Calculated properties

WRu (#164) by r2SCAN => volume per atom 15 A^3/atom
WB<sub>2</sub> (tungsten diboride) (#166), (11-20) facet by r2SCAN => γ<sub>surf</sub> 3.5 J/m2
Sr2CeOsO6 (P21/c) by HSE06 => theoretical E<sub>g</sub>^dir 1.36 eV
Rh<sub>2</sub>Pd<sub>5</sub>Au<sub>6</sub>Hg<sub>2</sub>Cd<sub>12</sub>(001) surface (#12) by RPBE (remark: relaxed again into space group P4/mmm) => adsorption energy of atomic oxygen at the GGA-RPBE level 2.37 eV, adsorption energy of OOH calculated with the RPBE functional 4.09 eV, difference in adsorption energy (O minus OOH) calculated with the RPBE functional -1.72 eV
PdSn<sub>3</sub>O<sub>8</sub> (#65) by r²SCAN+rVV10 => net magnetization 0.0 μB/atom
ScI<sub>2</sub>Cl (#12) by r²SCAN+rVV10 => enthalpy of formation -1.8 eV per atom
NaWS<sub>4</sub> (#3) by r²SCAN+rVV10 => enthalpy of formation -0.8 eV per atom
ordered In<sub>0.5</sub>Al<sub>0.5</sub>Cl<sub>2</sub>(210) surface (#62) by r2SCAN => γ<sub>surf</sub> 0.1 J/m2
HfZrO4 (P-1) by r2SCAN => *CO adsorption energy ΔE from r2SCAN -0.47 eV, *NH<sub>3</sub> adsorption energy ΔE from r2SCAN -1.17 eV, E<sub>ads</sub>(CO) − E<sub>ads</sub>(NH<sub>3</sub>) (r2SCAN) 0.70 eV
CuIrO2 (P63/mmc), (0001) surface by r²SCAN+U (remark: may be polar) => γ<sub>surf</sub> 1.2 J/m2
SrLa<sub>2</sub>Y<sub>2</sub>Al<sub>2</sub>SiO<sub>12</sub> (#142) by HSE06 => enthalpy of formation -3.4 eV per atom
Y<sub>2</sub>Si<sub>3</sub>O<sub>3</sub>N<sub>4</sub> melilite by HSE06 => theoretical E<sub>g</sub>^dir 4.80 eV
MgHfO<sub>3</sub> (magnesium hafnate) (#148) by HSE06 => net magnetization 0.0 μB/atom
SrFeO<sub>4</sub> (strontium ferrate(VI)) (#141) by HSE06 => enthalpy of formation -1.5 eV per atom
MgGaS<sub>2</sub>Cl (#164) by r2SCAN => bulk modulus 24 GPa
ZnV<sub>2</sub>O<sub>4</sub>(OH)<sub>2</sub> (#62), ion: Cu, by: interstitial, directions: 1 by a learned potential (on structures that it relaxed and DFT didn't) => E<sub>m</sub> (Cu_i, lowest-barrier path, MLIP) 0.91 eV
Ni<sub>3</sub>P<sub>2</sub> (#139) by r2SCAN => volume per atom 13 A^3/atom
Co<sub>2</sub>BeZn (#123) by r2SCAN => mass per unit volume 7.57 g cm⁻³, energy above the lowest-energy combination of other phases 50 meV atom⁻¹, cohesive energy (E<sub>coh</sub>) 3.75 eV per atom, density of states at the Fermi level 0.28 per eV per atom
RbTaSb2 (C2/c) by r2SCAN => enthalpy of formation -0.1 eV per atom
EuBi<sub>17</sub>Sb<sub>6</sub>Se<sub>35</sub>Br (#6) by r²SCAN+rVV10 => bulk modulus 30 GPa
Sr3GeO (Pnma) by r2SCAN => modulus of rigidity (G) 36 GPa, tensile modulus 86 GPa
TlBO3 (R-3c) by r2SCAN => enthalpy of formation -1.7 eV per atom
TlLaSe<sub>2</sub> (#194) by HSE06 => theoretical VBM–CBM gap 2.3 eV
Ba<sub>3</sub>AlO<sub>4</sub>F (#140) by HSE06 => theoretical VBM–CBM gap 5.5 eV
Ba<sub>8</sub>Bi<sub>2</sub>O<sub>11</sub> (#14) by r2SCAN => modulus of rigidity (G) 23 GPa, tensile modulus 61 GPa
Li<sub>17</sub>MnN<sub>6</sub> (#71) by r2SCAN => formation energy of a 5 nm nanoparticle -0.382 eV per atom
KCuSe2 (P4/mbm) by r2SCAN => enthalpy of formation -0.7 eV per atom
AlOF (aluminum oxyfluoride) (#62) by DD-r²SCANH => lowest direct band-to-band transition energy minus band gap in DD-r2SCANH 0.32 eV
ZnIn2GeN4 (Pc), (010) surface by the study of adsorption in HSE06+D4 (starting from r²SCAN's structures) => HSE06-D4 E<sub>ad</sub> of O 2.07 eV, HSE06-D4 E<sub>ad</sub> of S -0.61 eV, HSE06+D4 adsorption energy difference (O minus S) 2.68 eV
MnFeSb (#216) by r2SCAN => net magnetization 0.7 μB/atom
HfTi<sub>2</sub>Tl<sub>2</sub>C<sub>2</sub> (#166) by r2SCAN => volume per atom 16 A^3/atom
V5HTe4 (I4/m) by PBEsol => net magnetization 0.0 μB/atom